Relaxed structures from a DFT study of these cases:
- the reaction Y(NMe2)2* + F* + HNMe2(g) → Y(NMe2)3* + HF(g) at a top Y atom (originally bonded to 3 O and 3 F) on fluorinated bixbyite Y2O3(111), with 3.1 F per nm²
- the reaction Y(NMe2)3* → Y vacancy + Y(NMe2)3(g) at a top Y atom (originally bonded to 3 O and 3 F) on fluorinated bixbyite Y2O3(111), with 3.1 F per nm²
- the reaction Y* + 3 F* → Y vacancy + YF3(g) at a top Y atom (originally bonded to 3 O and 3 F) on fluorinated bixbyite Y2O3(111), with 3.1 F per nm²
- the reaction Y* + 3 F* + 3 HNMe2(g) → Y vacancy + Y(NMe2)3(g) + 3 HF(g) at a top Y atom (originally bonded to 3 O and 3 F) on fluorinated bixbyite Y2O3(111), with 3.1 F per nm²
- the reaction Y(NMe2)2* + F* + Ga(NMe2)3(g) → Y(NMe2)3* + GaF(NMe2)2(g) at a top Y atom (originally bonded to 3 O and 3 F) on fluorinated bixbyite Y2O3(111), with 3.1 F per nm²
- the reaction Y* + 3 F* + 3 Ga(NMe2)3(g) → Y vacancy + Y(NMe2)3(g) + 3 GaF(NMe2)2(g) at a top Y atom (originally bonded to 3 O and 3 F) on fluorinated bixbyite Y2O3(111), with 3.1 F per nm²
- a top Y atom (originally bonded to 3 O and 3 F) carrying 2 NMe2 (the surface has 2 F fewer) on fluorinated bixbyite Y2O3(111), with 3.1 F per nm²
- a top Y atom (originally bonded to 3 O and 3 F) carrying 3 NMe2 (the surface has 3 F fewer) on fluorinated bixbyite Y2O3(111), with 3.1 F per nm²

They can include metastable forms and reference structures, such as a clean host or a free molecule. Learned potentials proposed many of the starting structures, and made any amorphous part.

A slab (C6F9H18N3O66Y48), relaxed in r2SCAN+rVV10 with the first 43 atoms held:
150
Lattice="14.9658 0 0 -7.4829 12.9608 0 0 0 27.5" pbc="T T F"
F 4.047 0.017 6.001
F 12.923 3.493 6
F 5.474 9.456 6.006
F 0.049 6.609 6.212
F -1.782 9.61 6.212
F 1.732 9.696 6.212
O 3.622 6.319 6.573
O -3.82 6.661 6.574
O 0.197 12.935 6.573
O 10.936 0.109 6.799
O 9.258 3.16 6.781
O 2.113 3.43 6.799
O 5.593 3.358 6.781
O 7.597 6.435 6.781
O 9.4 9.412 6.8
Y -1.973 5.538 7.064
Y 3.67 8.479 7.064
Y -1.698 11.896 7.064
Y 3.773 2.04 7.223
Y 7.346 2.067 7.154
Y 11.31 2.242 7.223
Y 9.499 5.325 7.154
Y 5.602 5.561 7.154
Y 7.366 8.671 7.223
Y 0 8.637 7.348
Y 1.765 5.469 7.401
Y -3.626 8.694 7.401
Y 1.86 11.75 7.401
Y 0.272 2.369 7.498
Y -5.563 11.536 7.499
Y 5.291 12.004 7.497
O 1.866 0.789 7.745
O 13.347 1.215 7.743
O 7.237 10.947 7.746
O 5.519 0.789 8.097
O 11.52 4.381 8.097
O -0.263 4.499 8.07
O 5.409 7.783 8.095
O 3.713 10.479 8.072
O -3.451 10.934 8.072
O -1.658 7.551 8.281
O 1.77 7.746 8.28
O -0.112 10.617 8.281
O 7.577 2.31 9.295
O 5.697 5.24 9.295
O 9.174 5.403 9.295
O 11.052 1.931 9.471
O 3.631 2.42 9.472
O 7.764 8.602 9.471
O 2.039 5.153 9.61
O -4.038 8.614 9.611
O 1.997 12.147 9.611
O 0.246 2.137 9.723
O -5.752 11.675 9.724
O 5.506 12.101 9.723
Y 2.093 0.929 10.124
Y 13.111 1.343 10.123
Y 7.243 10.68 10.124
Y 5.619 1.335 10.189
Y 10.998 4.195 10.189
Y 5.831 7.423 10.188
Y 0.003 4.325 10.285
Y 7.483 4.318 10.324
Y -3.736 10.791 10.285
Y 3.732 10.797 10.285
Y 9.138 1.22 10.454
Y 3.972 4.432 10.453
Y 1.876 7.284 10.505
Y 9.337 7.301 10.453
Y -2.111 7.69 10.505
Y 0.234 10.939 10.505
O -0.235 6.487 10.872
O 1.979 9.51 10.873
O -1.745 9.916 10.873
O 4.002 0.014 10.99
O 12.951 3.454 10.989
O 5.497 9.484 10.99
O 7.193 0.053 11.161
O 11.32 6.198 11.16
O 3.935 6.7 11.159
O 5.792 3.233 11.357
O 9.268 3.396 11.356
O 7.388 6.325 11.356
O 13.244 0.835 12.436
O 1.586 1.069 12.437
O 7.618 11.049 12.436
O 9.523 0.841 12.547
O 0.297 4.135 12.483
O 3.452 4.289 12.547
O 9.474 7.823 12.547
O -4.048 10.632 12.484
O 3.752 11.147 12.484
O 1.63 7.456 12.828
O -1.839 7.817 12.828
O 0.207 10.64 12.828
Y -0.225 6.254 13.101
Y 2.176 9.636 13.102
Y -1.953 10.023 13.102
Y -1.712 3.15 13.188
Y 5.608 9.898 13.188
Y -3.896 12.864 13.189
Y 3.656 6.423 13.39
Y -3.747 6.579 13.39
Y 0.09 12.911 13.39
Y 11.279 0.137 13.547
Y 1.964 3.12 13.548
Y 9.352 3.071 13.503
Y 5.468 3.322 13.504
Y 7.627 6.56 13.503
Y 9.206 9.695 13.547
Y 7.483 12.958 13.495
O -2.071 5.198 13.784
O 4.014 8.564 13.784
O -1.944 12.15 13.785
O 7.353 2.183 13.893
O 9.395 5.273 13.892
O 5.699 5.497 13.893
O 3.845 1.957 13.981
O 11.346 2.347 13.981
O 7.258 8.649 13.981
F 1.923 5.222 14.573
F -3.917 8.682 14.572
F 1.996 12.005 14.569
N -0.074 2.251 14.978
N 5.572 11.771 14.98
N -5.495 11.893 14.98
H 12.88 0.928 15.274
H 1.843 1.333 15.271
H 7.722 10.685 15.276
H 3.767 0.061 15.539
H 13.029 3.234 15.539
H 5.662 9.667 15.54
C 1.076 1.901 15.808
C -6.37 11.071 15.811
C 5.29 12.94 15.81
C -0.935 2.993 15.915
C 5.362 10.652 15.916
C -4.424 12.274 15.917
H 1.569 2.795 16.249
H -0.472 3.941 16.228
H 4.309 10.574 16.225
H -3.833 11.401 16.234
H 4.268 12.915 16.246
H -5.838 10.2 16.255
H 13.45 0.06 16.677
H 0.803 1.272 16.672
H 8.185 11.622 16.674
H -1.118 2.408 16.83
H 5.956 10.789 16.834
H -4.841 12.726 16.83

A slab (C6F9H18N3O66Y48), relaxed in r2SCAN+rVV10 with the first 43 atoms held:
150
Lattice="14.9658 0 0 -7.4829 12.9608 0 0 0 27.5" pbc="T T F"
F 4.047 0.017 6.001
F 12.923 3.493 6
F 5.474 9.456 6.006
F 0.049 6.609 6.212
F -1.782 9.61 6.212
F 1.732 9.696 6.212
O 3.622 6.319 6.573
O -3.82 6.661 6.574
O 0.197 12.935 6.573
O 10.936 0.109 6.799
O 9.258 3.16 6.781
O 2.113 3.43 6.799
O 5.593 3.358 6.781
O 7.597 6.435 6.781
O 9.4 9.412 6.8
Y -1.973 5.538 7.064
Y 3.67 8.479 7.064
Y -1.698 11.896 7.064
Y 3.773 2.04 7.223
Y 7.346 2.067 7.154
Y 11.31 2.242 7.223
Y 9.499 5.325 7.154
Y 5.602 5.561 7.154
Y 7.366 8.671 7.223
Y 0 8.637 7.348
Y 1.765 5.469 7.401
Y -3.626 8.694 7.401
Y 1.86 11.75 7.401
Y 0.272 2.369 7.498
Y -5.563 11.536 7.499
Y 5.291 12.004 7.497
O 1.866 0.789 7.745
O 13.347 1.215 7.743
O 7.237 10.947 7.746
O 5.519 0.789 8.097
O 11.52 4.381 8.097
O -0.263 4.499 8.07
O 5.409 7.783 8.095
O 3.713 10.479 8.072
O -3.451 10.934 8.072
O -1.658 7.551 8.281
O 1.77 7.746 8.28
O -0.112 10.617 8.281
O 7.577 2.31 9.295
O 5.696 5.24 9.295
O 9.174 5.403 9.295
O 11.052 1.931 9.471
O 3.631 2.419 9.472
O 7.764 8.603 9.472
O 2.039 5.153 9.611
O -4.038 8.614 9.611
O 1.997 12.147 9.611
O 0.246 2.137 9.722
O -5.752 11.675 9.724
O 5.506 12.1 9.722
Y 2.093 0.929 10.125
Y 13.111 1.343 10.123
Y 7.243 10.68 10.125
Y 5.619 1.335 10.189
Y 10.997 4.195 10.189
Y 5.831 7.423 10.188
Y 0.003 4.325 10.285
Y 7.482 4.318 10.324
Y -3.736 10.791 10.285
Y 3.732 10.797 10.285
Y 9.138 1.221 10.453
Y 3.972 4.432 10.453
Y 1.875 7.284 10.505
Y 9.337 7.301 10.453
Y -2.111 7.69 10.505
Y 0.234 10.939 10.505
O -0.235 6.487 10.872
O 1.979 9.509 10.872
O -1.745 9.915 10.872
O 4.001 0.014 10.99
O 12.951 3.454 10.989
O 5.496 9.485 10.99
O 7.192 0.053 11.16
O 11.32 6.199 11.16
O 3.934 6.701 11.16
O 5.792 3.233 11.356
O 9.267 3.396 11.356
O 7.387 6.325 11.356
O 13.243 0.834 12.434
O 1.585 1.069 12.435
O 7.618 11.049 12.436
O 9.522 0.841 12.546
O 0.298 4.134 12.483
O 3.452 4.288 12.546
O 9.473 7.822 12.547
O -4.048 10.63 12.483
O 3.749 11.147 12.484
O 1.629 7.456 12.828
O -1.838 7.817 12.829
O 0.208 10.64 12.829
Y -0.224 6.253 13.102
Y 2.176 9.635 13.102
Y -1.953 10.024 13.102
Y -1.713 3.15 13.187
Y 5.608 9.899 13.188
Y -3.898 12.864 13.189
Y 3.656 6.423 13.39
Y -3.746 6.579 13.39
Y 0.089 12.912 13.39
Y 11.276 0.137 13.547
Y 1.965 3.12 13.547
Y 9.351 3.072 13.503
Y 5.468 3.322 13.503
Y 7.627 6.56 13.503
Y 9.206 9.695 13.548
Y 7.48 12.959 13.494
O -2.071 5.198 13.784
O 4.014 8.564 13.784
O -1.944 12.15 13.784
O 7.353 2.183 13.892
O 9.395 5.273 13.893
O 5.698 5.497 13.892
O 3.846 1.956 13.979
O 11.345 2.349 13.978
O 7.257 8.649 13.979
F 1.92 5.223 14.57
F -3.918 8.679 14.57
F 1.995 12.013 14.573
N -0.074 2.243 14.977
N 5.572 11.773 14.979
N -5.493 11.889 14.978
H 12.866 0.929 15.273
H 1.84 1.323 15.268
H 7.726 10.68 15.273
H 3.771 0.054 15.537
H 13.029 3.226 15.538
H 5.663 9.668 15.538
C 1.076 1.894 15.806
C -6.373 11.076 15.813
C 5.286 12.94 15.81
C -0.936 2.986 15.915
C 5.37 10.654 15.917
C -4.422 12.271 15.917
H 1.573 2.787 16.245
H -0.473 3.934 16.226
H 4.319 10.577 16.235
H -3.833 11.398 16.237
H -5.845 10.213 16.274
H 4.266 12.906 16.252
H 13.451 0.066 16.672
H 0.804 1.267 16.672
H 8.172 11.638 16.664
H -1.117 2.402 16.831
H 5.971 10.79 16.83
H -4.84 12.727 16.828

A slab (C6F9H18N3O66Y48), relaxed in r2SCAN+rVV10 with the first 43 atoms held:
150
Lattice="14.9658 0 0 -7.4829 12.9608 0 0 0 27.5" pbc="T T F"
F 4.047 0.017 6.001
F 12.923 3.493 6
F 5.474 9.456 6.006
F 0.049 6.609 6.212
F -1.782 9.61 6.212
F 1.732 9.696 6.212
O 3.622 6.319 6.573
O -3.82 6.661 6.574
O 0.197 12.935 6.573
O 10.936 0.109 6.799
O 9.258 3.16 6.781
O 2.113 3.43 6.799
O 5.593 3.358 6.781
O 7.597 6.435 6.781
O 9.4 9.412 6.8
Y -1.973 5.538 7.064
Y 3.67 8.479 7.064
Y -1.698 11.896 7.064
Y 3.773 2.04 7.223
Y 7.346 2.067 7.154
Y 11.31 2.242 7.223
Y 9.499 5.325 7.154
Y 5.602 5.561 7.154
Y 7.366 8.671 7.223
Y 0 8.637 7.348
Y 1.765 5.469 7.401
Y -3.626 8.694 7.401
Y 1.86 11.75 7.401
Y 0.272 2.369 7.498
Y -5.563 11.536 7.499
Y 5.291 12.004 7.497
O 1.866 0.789 7.745
O 13.347 1.215 7.743
O 7.237 10.947 7.746
O 5.519 0.789 8.097
O 11.52 4.381 8.097
O -0.263 4.499 8.07
O 5.409 7.783 8.095
O 3.713 10.479 8.072
O -3.451 10.934 8.072
O -1.658 7.551 8.281
O 1.77 7.746 8.28
O -0.112 10.617 8.281
O 7.577 2.31 9.295
O 5.697 5.24 9.295
O 9.174 5.403 9.295
O 11.052 1.931 9.472
O 3.631 2.419 9.472
O 7.764 8.602 9.472
O 2.039 5.153 9.611
O -4.038 8.614 9.611
O 1.997 12.147 9.612
O 0.246 2.137 9.723
O -5.752 11.675 9.723
O 5.506 12.1 9.722
Y 2.093 0.929 10.124
Y 13.111 1.343 10.124
Y 7.243 10.679 10.125
Y 5.619 1.335 10.189
Y 10.997 4.194 10.189
Y 5.832 7.424 10.189
Y 0.003 4.326 10.284
Y 7.483 4.318 10.324
Y -3.736 10.79 10.285
Y 3.731 10.797 10.285
Y 9.139 1.22 10.454
Y 3.972 4.432 10.453
Y 1.875 7.284 10.505
Y 9.337 7.301 10.453
Y -2.11 7.69 10.506
Y 0.234 10.939 10.505
O -0.234 6.487 10.872
O 1.978 9.51 10.872
O -1.746 9.915 10.873
O 4.002 0.013 10.989
O 12.951 3.453 10.99
O 5.496 9.485 10.99
O 7.193 0.053 11.161
O 11.321 6.198 11.16
O 3.935 6.701 11.159
O 5.792 3.233 11.356
O 9.268 3.396 11.356
O 7.388 6.325 11.356
O 13.244 0.834 12.437
O 1.587 1.069 12.435
O 7.618 11.047 12.435
O 9.523 0.841 12.547
O 0.297 4.134 12.482
O 3.452 4.29 12.546
O 9.474 7.823 12.547
O -4.049 10.633 12.484
O 3.75 11.147 12.483
O 1.63 7.457 12.828
O -1.837 7.816 12.829
O 0.207 10.639 12.829
Y -0.223 6.252 13.103
Y 2.176 9.636 13.102
Y -1.954 10.022 13.104
Y -1.712 3.149 13.188
Y 5.608 9.9 13.189
Y -3.895 12.865 13.186
Y 3.656 6.424 13.389
Y -3.745 6.578 13.39
Y 0.09 12.911 13.391
Y 11.279 0.136 13.548
Y 1.964 3.121 13.546
Y 9.353 3.071 13.504
Y 5.469 3.323 13.503
Y 7.627 6.56 13.503
Y 9.204 9.695 13.547
Y -7.481 12.957 13.496
O -2.07 5.197 13.784
O 4.013 8.565 13.784
O -1.944 12.15 13.785
O 7.354 2.183 13.891
O 9.396 5.273 13.892
O 5.698 5.497 13.894
O 3.846 1.958 13.977
O 11.346 2.347 13.98
O 7.256 8.647 13.979
F 1.916 5.226 14.567
F -3.915 8.684 14.568
F 1.995 12.008 14.571
N -0.07 2.244 14.979
N 5.564 11.766 14.979
N -5.511 11.898 14.98
H 12.878 0.923 15.272
H 1.859 1.355 15.275
H 7.72 10.673 15.277
H 3.74 0.083 15.538
H 13.02 3.201 15.539
H 5.643 9.661 15.538
C 1.086 1.915 15.81
C -6.375 11.064 15.813
C 5.298 12.936 15.812
C -0.94 2.978 15.915
C 5.356 10.649 15.918
C -4.435 12.28 15.913
H 1.567 2.817 16.247
H -0.491 3.935 16.222
H 4.305 10.578 16.236
H -3.829 11.412 16.212
H -5.835 10.197 16.252
H 4.284 12.913 16.267
H 13.474 0.057 16.667
H 0.822 1.286 16.677
H 8.179 11.609 16.678
H -1.111 2.396 16.834
H 5.959 10.781 16.829
H -4.85 12.714 16.837
